DFT results

r²SCAN+rVV10 gives the short-circuited TiN(111)/Pca2_1-Hf0.5Zr0.5O2(001)/TiN(111) heterostructure with each electrode terminated by its Ti plane (8 cation planes thick, ordered alloy, rock-salt TiN strained to fit the film, abrupt single-domain model, polarization counted from cubic fluorite, with W in place of all the outermost cations and 1 O added for each outermost cation at its top interface, polarized toward the top interface) (remark: not checked against measurements; sensitive to spin) a D at the film center of 68.0 μC/cm².